Computed values

Si2CN4 in Aea2, Nb on Si's site by DD-RSH-CAM -> r_min(Nb–N), charge state q = +1 1.89 Å, magnitude of the Nb displacement from its lattice site for defect charge +1 0.12 Å, r_min(Nb–N), charge state q = 0 1.96 Å, magnitude of the Nb displacement from its lattice site for defect charge 0 0.23 Å, r_min(Nb–N), charge state q = -1 2.04 Å, magnitude of the Nb displacement from its lattice site for defect charge -1 0.37 Å